Simulation summary

orthorhombic RbBaTaS4 in Pnma, gap: HSE06, wavelength: 589, thickness: 500 by r2SCAN with independent particles and HSE06's gap, at long wavelengths => long-wave refractive index by independent particles 2.16, long-wave birefringence by independent particles 0.017
monoclinic CdSb2Se4 in C2/m, gap: HSE06, wavelength: 589, thickness: 500 by r2SCAN with independent particles and HSE06's gap, at long wavelengths => long-wave refractive index by independent particles 3.36, long-wave birefringence by independent particles 0.456
HoTa3O9 in P21/m, gap: HSE06, wavelength: 589, thickness: 500 by r2SCAN with independent particles and HSE06's gap, at long wavelengths => long-wave refractive index by independent particles 2.13, long-wave birefringence by independent particles 0.073
cubic CaFe3Ti4O12 in Im-3, gap: HSE06, wavelength: 589, thickness: 500 by r2SCAN+U with independent particles and HSE06's gap, at long wavelengths => long-wave refractive index by independent particles 2.43, long-wave birefringence by independent particles 0.000
LaNiB3O7 in Cmme, gap: HSE06, wavelength: 589, thickness: 500 by r2SCAN+U with independent particles and HSE06's gap, at long wavelengths => long-wave refractive index by independent particles 1.85, long-wave birefringence by independent particles 0.025
tetragonal GeSe2 in P4_2/nmc, gap: HSE06, wavelength: 589, thickness: 500 by r2SCAN with independent particles and HSE06's gap, at long wavelengths => long-wave refractive index by independent particles 2.80, long-wave birefringence by independent particles 0.093 [experimental value: GeSe2 (phase not stated): refractive index = 2.83 (at 589 nm, middle principal value)]
Gd2MoO6 in C2/c, gap: HSE06, wavelength: 589, thickness: 500 by r2SCAN+U with independent particles and HSE06's gap, at long wavelengths => long-wave refractive index by independent particles 2.16, long-wave birefringence by independent particles 0.092
CaSiP2 in P41212, gap: HSE06, wavelength: 589, thickness: 500 by r2SCAN with independent particles and HSE06's gap, at long wavelengths => long-wave refractive index by independent particles 2.92, long-wave birefringence by independent particles 0.029
Ag3AsSe4 in Pmn21, gap: HSE06, wavelength: 589, thickness: 500 by r2SCAN with independent particles and HSE06's gap, at long wavelengths => long-wave refractive index by independent particles 3.09, long-wave birefringence by independent particles 0.077